{"formula": "one W atom on free-standing monolayer 1H-MoS2 with one S vacancy in the upper face, at 4% biaxial tension", "case": "where it lands from above", "xc": "r2SCAN+rVV10", "electrons lost by W according to Bader charge analysis [e]": 0.71, "Hirshfeld magnetic moment of W [Bohr magnetons]": 0.00, "net spin magnetization [Bohr magnetons]": 0, "shortest W–S interatomic distance [angstrom]": 2.40, "shortest W–Mo interatomic distance [angstrom]": 2.44}
{"formula": "bare W(110)", "case": "surface W atom (bonded to H and 10 W, and to S of the adsorbate; level with the adsorbate-free surface's top heavy atom) beside reacted BuSH (split into C4H9S (on W) and H (on W)), coverage 0.88 per nm²", "xc": "r2SCAN on r2SCAN+rVV10 geometries", "remark": "other products may be lower", "initial-state Bader charge of W (no core hole) [e]": 0.30, "net Bader charge of the core-ionized tungsten atom, core-hole charge included [e]": -0.28}
{"formula": "W(001)/orthorhombic Hf₀.₅Zr₀.₅O₂/W(001) stack with 6.0 extra O atoms per nm²", "case": "W atom (bonded to 2 O at 2.13 to 2.17 Å, 1 Cl at 2.44 Å and 7 W at 2.62 to 3.27 Å; bonded to the added Cl; in the electrode's outer plane that the polarization points towards) at Cl on O's site (1.5 Å into the orthorhombic Hf0.5Zr0.5O2 from the electrode's outer plane that the polarization points towards) in a stack", "xc": "r2SCAN meta-GGA", "remark": "one small model of the interface; the stack has a lower, rebuilt form; includes a wider rearrangement of the stack", "ground-state atoms-in-molecules (AIM) charge on W [e]": 0.75}